The (100) surface of tetragonal Mg2CuInS4 [I-42m] (5.6 Å film) was studied in HSE06, where its calculated band gap equals 2.10 eV.